First-principles data

When gaseous HfCp2Cl2 is calculated with PBE0-D3(BJ), the magnitude of the electric dipole moment, μ is 4.44 D, the HOMO eigenvalue is -6.93 eV, the calculated ε$_{LUMO}$ − ε$_{HOMO}$ is 5.45 eV, the vibrational zero-point energy is 452.5 kJ/mol and the S°(298 K) is 475 J/(mol K).
We ran PBEsol on rescaled r2SCAN geometries on the In_Cu–Rh_Cu defect pair in Cu (Fm$\bar{3}$m) (supercell size: 108 sites) (remark: the same calculation in r2SCAN missed its lab check on indium's pairs in Cu and Ag) and found that its maximum binding energy among the configurations examined (attraction positive) is 0.128 eV.